Simulation summary

Compound	Space group	Case	Theory	Result
antiperovskite SnCo3C	-	substitutional B on the C site, substituted fraction x = 1/7	DFT-PBEsol	lattice constant a 3.794 angstrom; average distance from the dopant site to its 6 nearest neighbors 1.948 angstrom; volumetric strain based on volume per atom 0.204 %
TaZrHfS6	P312	-	r2SCAN+D3(BJ)	calculated bandgap 0.00 eV
WTe2	P-6m2	sheet, 3 layers	rVV10	electron affinity 3.82 eV
HfCu2	I4/mmm	-	vdW-DF-cx	calculated bandgap 0.00 eV
AuPd2La5	I4/mcm	-	DFT (r2SCAN)	lattice constant a 8.309 angstrom; cell length c 12.99 angstrom
PdTl2ClBr3(010)	Amm2	20.2 Å thin film	DFT-PBEsol	electron affinity 4.15 eV
KGeVCl6(11-20)	P312	9.8 Å thin film	r2SCAN+rVV10	surface energy σ 0.20 J m-2
W6Ta5Hf	Immm	-	DFT-PBEsol	B_0 247 GPa
In4Ni4Co4ZrHf3	P-43m	-	BEEF-vdW	calculated bandgap 0.00 eV
MgCN2(11-20)	P6_3/mmc	8.1 Å thin film	DFT-PBEsol	surface energy σ 0.79 J m-2
HgRbF2Br(110)	P2_1/m	7.8 Å thin film	DFT (r2SCAN)	surface energy σ 0.13 J m-2
Zn3Cd3Te2S2Se2	Cm	-	BEEF-vdW	enthalpy of formation -0.59 eV/atom